Simulation summary

When an O atom (bonded to 2 In, 1 Ga and 1 Zn at 1.93 to 2.22 Å) in amorphous In-Ga-Zn oxide (In:Ga:Zn = 5:1:6) (defect-free, quenched sample 3) is calculated with LAK on r2SCAN geometries (remark: such values missed their lab check; a learned potential made the glass; the sign means little, as η is near 1), the ¹⁷O quadrupolar coupling constant C_Q is 1.88 MHz. When an O atom (bonded to 1 In and 2 Ga; 2.35 Å from the defect) at an O vacancy (charge +2; the missing O was bonded to 3 Ga; nearest metals Ga at 1.7 Å, Ga at 2.1 Å, Ga at 2.2 Å, Ga at 2.4 Å and Ga at 3.2 Å) in amorphous InGaO_x (In/Ga = 1/5) is calculated with HSE06 on r2SCAN geometries (remark: such values missed their lab check; a learned potential made the glass), the ¹⁷O quadrupolar coupling constant C_Q is 4.14 MHz. When an O atom (bonded to 2 In and 1 Ga; 3.83 Å from the defect) at an O vacancy holding one H (charge -1; as H on metal; the missing O was bonded to 3 In; nearest metals In at 1.9 Å, In at 2.0 Å, In at 2.2 Å, Zn at 3.0 Å and In at 3.1 Å) in amorphous InGaZnO4 is calculated with HSE06 on r2SCAN geometries (remark: such values missed their lab check; a learned potential made the glass; it may ionize in a larger cell; metals trap two of the electrons, and in HSE06 such forms are almost never as stable as charge +1), the ¹⁷O quadrupolar coupling constant C_Q is 5.74 MHz. We ran r2SCAN on an O atom (bonded to 3 Ga; 2.94 Å from the defect) at an O vacancy (charge +2; the missing O was bonded to 1 In and 2 Ga; nearest metals In at 2.2 Å, Ga at 2.7 Å, Ga at 2.8 Å, In at 3.3 Å and Ga at 3.5 Å) in a-InGaZnO (In:Ga:Zn = 1:4:1) (remark: such values missed their lab check; a learned potential made the glass) and found that its ¹⁷O quadrupolar coupling constant C_Q is 5.88 MHz and its asymmetry parameter of the nuclear quadrupole interaction is 0.43. We ran HSE06 on r2SCAN geometries on an O atom (bonded to 2 Ga and 1 Zn; 3.72 Å from the defect) at interstitial H (charge -1; as a hydroxyl; nearest metals Ga at 2.4 Å, Zn at 2.6 Å, In at 3.0 Å, Ga at 3.1 Å and Zn at 3.3 Å) in a-InGaZnO (In:Ga:Zn = 1:3:2) (remark: such values missed their lab check; a learned potential made the glass; metals trap two of the electrons, and in HSE06 such forms are almost never as stable as charge +1; includes a lasting rearrangement of the glass) and found that its ¹⁷O quadrupolar coupling constant C_Q is 4.30 MHz. We ran r2SCAN on an O atom (bonded to 4 In; 2.71 Å from the defect) at an O vacancy holding two H (charge 0; as two H on metals; the missing O was bonded to 3 In and 1 Zn; nearest metals In at 2.1 Å, In at 2.1 Å, In at 2.1 Å, In at 3.3 Å and In at 3.8 Å) in a-InGaZnO (In:Ga:Zn = 4:1:1) (remark: such values missed their lab check; a learned potential made the glass; includes a lasting rearrangement of the glass; the sign means little, as η is near 1) and found that its ¹⁷O quadrupolar coupling constant C_Q is 2.47 MHz and its asymmetry parameter of the nuclear quadrupole interaction is 0.93. We ran r2SCAN on an O atom (bonded to 4 In at 2.09 to 2.35 Å) in In₂O₃ with an amorphous structure (no defects, quench #3) (remark: such values missed their lab check; a learned potential made the glass) and found that its ¹⁷O quadrupolar coupling constant C_Q is -3.68 MHz and its asymmetry parameter of the nuclear quadrupole interaction is 0.55. We ran r2SCAN on an O atom (bonded to 4 Zn; 2.77 Å from the defect) at interstitial H (charge -1; as H on metal; nearest metals Zn at 1.8 Å, In at 1.9 Å, Zn at 3.0 Å, Zn at 3.1 Å and In at 3.2 Å) in a-InGaZnO (In:Ga:Zn = 4:2:3) (remark: such values missed their lab check; a learned potential made the glass; usually not the lowest form at this charge) and found that its ¹⁷O quadrupolar coupling constant C_Q is 2.67 MHz and its asymmetry parameter of the nuclear quadrupole interaction is 0.87. When an O atom (bonded to 2 In and 2 Zn; 2.70 Å from the defect) at an O vacancy (charge 0; the missing O was bonded to 3 In; nearest metals In at 1.8 Å, In at 1.9 Å, In at 2.5 Å, In at 3.2 Å and Zn at 3.5 Å) in a-InGaZnO (In:Ga:Zn = 2:1:2) is calculated with r2SCAN (remark: such values missed their lab check; a learned potential made the glass), the ¹⁷O quadrupolar coupling constant C_Q is -1.77 MHz and the asymmetry parameter of the nuclear quadrupole interaction is 0.81. When an O atom (bonded to 4 In; 3.87 Å from the defect) at an O vacancy (charge 0; the missing O was bonded to 2 In, 1 Ga and 1 Zn; nearest metals In at 1.4 Å, Ga at 1.7 Å, Zn at 2.5 Å, In at 2.5 Å and In at 3.7 Å) in a-InGaZnO (In:Ga:Zn = 3:1:1) is calculated with HSE06 on r2SCAN geometries (remark: such values missed their lab check; a learned potential made the glass), the ¹⁷O quadrupolar coupling constant C_Q is 2.07 MHz. When an O atom (bonded to 1 In, 1 Ga and 2 Zn at 1.90 to 2.48 Å) in a-InGaZnO (In:Ga:Zn = 3:1:2) (no defects, quench #5) is calculated with HSE06 on r2SCAN geometries (remark: such values missed their lab check; a learned potential made the glass), the ¹⁷O quadrupolar coupling constant C_Q is 3.46 MHz. When an O atom (bonded to 1 In and 3 Zn; 3.72 Å from the defect) at interstitial H (charge -1; as H on metal; nearest metals Zn at 1.7 Å, In at 1.9 Å, Zn at 2.6 Å, Zn at 2.8 Å and Zn at 3.2 Å) in amorphous In-Zn oxide (In:Zn = 1:3) is calculated with r2SCAN (remark: such values missed their lab check; a learned potential made the glass; usually not the lowest form at this charge), the ¹⁷O quadrupolar coupling constant C_Q is -2.55 MHz and the asymmetry parameter of the nuclear quadrupole interaction is 0.70. We ran r2SCAN on an O atom (bonded to 1 In and 3 Zn; 3.90 Å from the defect) at an O vacancy (charge +2; the missing O was bonded to 1 Ga and 3 Zn; nearest metals Zn at 2.2 Å, Zn at 2.4 Å, Ga at 2.4 Å, Zn at 2.6 Å and Ga at 3.1 Å) in amorphous In-Ga-Zn oxide (In:Ga:Zn = 1:1:4) (remark: such values missed their lab check; a learned potential made the glass) and found that its ¹⁷O quadrupolar coupling constant C_Q is -3.30 MHz and its asymmetry parameter of the nuclear quadrupole interaction is 0.04. When an O atom (bonded to 3 Ga at 1.85 to 2.13 Å) in amorphous Ga2O3 (defect-free, quenched sample 3) is calculated with r2SCAN (remark: such values missed their lab check; a learned potential made the glass; the sign means little, as η is near 1), the ¹⁷O quadrupolar coupling constant C_Q is -3.33 MHz and the asymmetry parameter of the nuclear quadrupole interaction is 0.97. When an O atom (of a hydroxyl; neighbours Zn at 2.07 Å (which has 4 O), In at 2.16 Å (5 O), In at 2.20 Å (6 O); H at 0.966 Å; 0.97 Å from the defect) at interstitial H (charge +1; as a hydroxyl; nearest metals Zn at 2.5 Å, Zn at 2.6 Å, In at 2.6 Å, In at 2.6 Å and Zn at 2.8 Å) in amorphous InZnO_x (In/Zn = 1/2) is calculated with r2SCAN (remark: such values missed their lab check; a learned potential made the glass), the ¹⁷O quadrupolar coupling constant C_Q is -6.76 MHz and the asymmetry parameter of the nuclear quadrupole interaction is 0.27. When an O atom (bonded to 3 In; 3.00 Å from the defect) at an O vacancy holding one H (charge +1; as H on metal; the missing O was bonded to 2 In and 1 Ga; nearest metals In at 1.9 Å, In at 2.1 Å, Ga at 2.6 Å, Ga at 3.1 Å and Ga at 3.3 Å) in amorphous InGaO_x (In/Ga = 2/1) is calculated with HSE06 on r2SCAN geometries (remark: such values missed their lab check; a learned potential made the glass), the ¹⁷O quadrupolar coupling constant C_Q is 3.45 MHz. We ran r2SCAN on an O atom (bonded to 3 In and 1 Zn; 3.65 Å from the defect) at an O vacancy holding one H (charge +1; as H on metal; the missing O was bonded to 1 In, 1 Ga and 1 Zn; nearest metals Ga at 1.7 Å, Zn at 1.9 Å, In at 2.9 Å, Zn at 3.5 Å and Ga at 3.5 Å) in amorphous In-Ga-Zn oxide (In:Ga:Zn = 1:2:1) (remark: such values missed their lab check; a learned potential made the glass; includes a lasting rearrangement of the glass) and found that its ¹⁷O quadrupolar coupling constant C_Q is -2.76 MHz and its asymmetry parameter of the nuclear quadrupole interaction is 0.25. We ran HSE06 on r2SCAN geometries on an O atom (bonded to 3 In and 1 Zn; to 4 In without the defect; 3.56 Å from the defect) at interstitial H (charge -1; as a hydroxyl; nearest metals In at 2.7 Å, In at 2.8 Å, In at 2.8 Å, In at 2.8 Å and In at 2.9 Å) in amorphous InZnO_x (In/Zn = 5/1) (remark: such values missed their lab check; a learned potential made the glass; metals trap two of the electrons, and in HSE06 such forms are almost never as stable as charge +1; includes a lasting rearrangement of the glass) and found that its ¹⁷O quadrupolar coupling constant C_Q is -1.49 MHz. When an O atom (bonded to 3 Ga and 1 Zn; to 2 Ga and 1 Zn without the defect; 3.16 Å from the defect) at an O vacancy holding one H (charge -1; as H on metal; the missing O was bonded to 2 Ga and 1 Zn; nearest metals Ga at 1.4 Å, Zn at 1.5 Å, Ga at 2.1 Å, Zn at 3.1 Å and Ga at 3.3 Å) in amorphous GaZnO_x (Ga/Zn = 2/1) is calculated with HSE06 on r2SCAN geometries (remark: such values missed their lab check; a learned potential made the glass; metals trap two of the electrons, and in HSE06 such forms are almost never as stable as charge +1), the ¹⁷O quadrupolar coupling constant C_Q is 1.64 MHz. When an O atom (bonded to 4 In at 2.19 to 2.25 Å) in amorphous In-Ga-Zn oxide (In:Ga:Zn = 10:1:1) (defect-free, quenched sample 4) is calculated with HSE06 on r2SCAN geometries (remark: such values missed their lab check; a learned potential made the glass), the ¹⁷O quadrupolar coupling constant C_Q is -2.09 MHz.